MACE-MPA-0 (machine-learned potential) run on K2CdGeSe4 (I-42m), (100) surface, 11.9 Å film finished: surface energy per unit area = 0.19 J m⁻²
HSE06 hybrid DFT run on shandite-type In2Ni3Se2, Al substitutional on Ni, 1 out of 12 finished: density of states within about 0.4 eV of the Fermi energy = 0.266 states/eV per atom